{"compound": "La2TeS2", "space_group": "Fddd", "method": "PET-OMat-S+D3(BJ) (machine-learned potential)", "La2Te3–La2S3 mixing energy (Fddd endmembers as reference) [meV atom⁻¹]": -14.57}